Calculated properties

r2SCAN+rVV10 predicts that Y single atom on free-standing 1L h-BN with a four-atom vacancy cluster (one N plus three neighbours) terminated by 6 H, one per rim atom (remark: this method missed its lab check) has a binding energy at the most stable site, relative to the free atom (positive = bound) of 0.67 eV, a saddle-point energy for permeation relative to the free atom of 0.15 eV, an energy change on moving one Y atom from the bulk to its most stable site of 3.66 eV, a transition-state energy for passing through the sheet, relative to bulk Y of 4.48 eV, an energy relative to an adatom on the pristine sheet at its deepest site of -0.06 eV and a transition-state energy for passing through the sheet, relative to an adatom on the pristine sheet of 0.76 eV.

rev-vdW-DF2 predicts that an ordered monolayer of the sulfonic acid C8H18O3S (R-SO3H → RSO3* + H*, R = octyl, H* on a surface anion) on bare monoclinic HfO2(-111) (2.29 molecules per nm², 1 per cell) (remark: this kind of calculation missed its lab check; such changes were mostly too negative) has a coating-induced vacuum level shift without band bending of -1.35 eV.